Computed values

* Mg3Hg2Te5 [R3m], 4 GPa: HSEsol calculated band gap 1.43 eV
* NaAg2Cl3 [Immm]: r²SCAN density 4.130 g/cm³, mean distance to the nearest neighbour 2.652 Å, lattice constant a 3.705 Å, lattice constant b 5.547 Å, lattice constant c 13.50 Å, mean distance from the Na site to its 8 nearest neighbours 3.132 Å
* Ru4NiPdAl4 [Amm2], under uniaxial strain of -1.5% in the [001] direction, other dimensions fixed: r²SCAN (remark: without LO-TO splitting) highest zone-center phonon 376 cm⁻¹
* SrCa3S4 [Cmmm]: mBJ hole mass (harmonic mean over directions) 0.662 m_e